First-principles data

cubic IrZrLiSi [F-43m] / r2SCANh / calculated VBM–CBM gap: 2.2 eV
tetragonal CrBaS2 [P4/nmm], biaxially strained by +1.5% in the (001) plane / r2SCAN+SOC / net magnetization: 1.0 μB per atom
orthorhombic Al2Ga3InN6 [C222], biaxially strained by -3% in the (001) plane / r2SCAN meta-GGA (remark: without LO-TO splitting) / top zone-centre optical mode: 748 1/cm
tetragonal AgSr2LiO4 [P4/mmm] / vdW-DF-C09 / second-order elastic constant C33: 170.3 GPa / second-order elastic constant C44: 44.32 GPa / Poisson's ratio (Hill): 0.259 / polycrystalline P-wave velocity: 5.652 km s⁻¹ / transverse wave speed cT in a polycrystalline solid: 3.225 km s⁻¹ / θD^el: 445.0 K
RuCo2CuNiAl5 [Amm2] / SOGGA / density of states N(E) averaged over approximately EF ± 0.2 eV: 0.405 states/eV per atom
rhombohedral AlAuSr2 [R3m] / DFT-LDA / enthalpy of formation: -0.5 eV atom⁻¹
rhombohedral TiZr2Hf2O10 [R3m] / TPSS (remark: doubtful: it includes the strain energy of another functional's geometry) / enthalpy of formation: -3.4 eV atom⁻¹
rhombohedral W2ZnLa2Sr2O12 [R-3] / CHGNet 0.3.0 (machine-learned potential) / lowest zone-centre optic mode frequency (negative when imaginary): 66.52 1/cm
monoclinic NiCo2PdGe4 [Pm] / DFT (PBEsol) / volume: 14 Å3/atom
orthorhombic IrZr [Pmma] / DFT-LDA / density of states N(E) averaged over approximately EF ± 0.4 eV: 0.710 states/eV per atom
orthorhombic Al2FeSc [Cmcm], magnetic moments reversed on every other (001) plane / DFT (PBEsol) / net magnetization: 0.0 μB per atom
LuAgS2 [I41md] / BLYP+D3 (remark: doubtful) / directional harmonic mean hole mass ⟨1/mh*⟩⁻¹: 0.508 m₀
tetragonal HgCdOTe [P-4] / r2SCAN meta-GGA / enthalpy of formation: -0.5 eV atom⁻¹
orthorhombic Pt3Pd9Hf2Sc2 [Fmm2] / PET-OMat-S (machine-learned potential) / θD^el: 323.1 K
PbMgSe2 [P4/mmm], P-1 order with 67% unlike pairs / r2SCAN meta-GGA / calculated VBM–CBM gap: 0.0 eV
LaMgPO [R-3m] / MACE-MPA-0 (machine-learned potential) / bulk modulus B: 92 GPa
hexagonal TaTi5 [P-62m], uniaxially strained by +1.2% along [0001] / r2SCAN+SOC / volume: 18 Å3/atom
orthorhombic IrV5 [Cmmm], under 8 GPa pressure / DFT (PBEsol) / density of states N(E) averaged over approximately EF ± 0.2 eV: 0.745 states/eV per atom
monoclinic Al2Cu2GeO6 [C2/m] / DFT (PBEsol) / enthalpy of formation: -1.9 eV atom⁻¹
SrO2 [Pnma], -0.8% biaxial strain in the (001) plane / DFT (PBEsol) / a: 8.116 angstrom / cell length b: 4.829 angstrom / lattice constant c: 5.218 angstrom / ρ_calc: 3.885 g/cm^3 / average nearest-neighbor distance ⟨dNN⟩: 1.819 angstrom / distance from oxygen to the closest atom in its first coordination shell: 1.486 angstrom [measured: unstrained SrO2 (I4/mmm): density = 4.78 g/cm³]
Ge2TeSe [P4/mmm] / DFT-LDA / lowest zone-centre optic mode frequency (negative when imaginary): -98.44 1/cm
Ca2NiO4 [I4/mmm], no spin / DFT (PBEsol) / density of states N(E) averaged over approximately EF ± 0.4 eV: 0.986 states/eV per atom / total energy minus that of the run with ferromagnetic starting moments: 8.30 meV per Ni atom
trigonal ordered In0.5Sc0.5N [P3m1] / MS2 (remark: doubtful: it includes the strain energy of another functional's geometry) / energy relative to the P-3m1 ordering with 50% unlike pairs: 11.86 meV atom⁻¹
cubic NiV3N [Pm-3m] / DFT (PBEsol) / bulk modulus B: 251 GPa